Computed values

orthorhombic Cu2K2Te4Ti (C222) by r2SCAN+rVV10 → hole mass (along b) 0.41 m_e, hole mass (along c) 0.94 m_e, hole mass (along a) 0.97 m_e
tetragonal CeMgO8Pa2 (I-4m2) by DFT-r2SCAN → hole mass (in the ab plane) 1.7 m_e, hole mass (along c) 2.5 m_e
monoclinic BiLiNa4O5 (C2/m) by DFT-r2SCAN → hole mass (along c) 0.72 m_e, hole mass (normal to the bc plane) 29 m_e, hole mass (along b) 47 m_e
NaB(OH)4 (P21/c) by r2SCAN+rVV10 → hole mass (at 3° from c) 4.2 m_e, hole mass (at 3° from the normal to the bc plane) 14 m_e, hole mass (along b) 30 m_e
rhombohedral B2K2O6Ti (R-3m) by DFT-r2SCAN → hole mass (in the ab plane) 1.1 m_e, hole mass (along c) 45 m_e
rhombohedral AcIPd (R-3m) by r2SCAN+rVV10 → hole mass (in the ab plane) 0.53 m_e, hole mass (along c) 2.5 m_e
monoclinic C11H14O5 (P21) by r2SCAN+rVV10 → hole mass (along b) 5.1 m_e, hole mass (normal to the ab plane) 36 m_e
monoclinic C10H7N3O5Zn (Cc) by r2SCAN+rVV10 → hole mass (at 2° from c) 7.6 m_e, hole mass (at 2° from the normal to the bc plane) 20 m_e, hole mass (along b) 40 m_e
Pa2PoO7 (R-3m) by DFT-r2SCAN → hole mass (in the ab plane) 2.7 m_e, hole mass (along c) 1.3 m_e
orthorhombic K2PbO3 (potassium plumbate) (Pnma) by DFT-r2SCAN → hole mass (along a) 4.7 m_e, hole mass (along b) 37 m_e, hole mass (along c) 46 m_e
monoclinic Li2PuScSe4 (P2/m) by DFT-r2SCAN → hole mass (along b) 0.26 m_e, hole mass (at 2° from c) 0.78 m_e, hole mass (at 2° from the normal to the bc plane) 17 m_e
triclinic C4H7NO6P2S2 (P-1) by r2SCAN+rVV10 → hole mass (at 22° from the normal to the bc plane) 3.9 m_e, hole mass (at 14° from [011]) 7.9 m_e, hole mass (at 17° from [1−11]) 16 m_e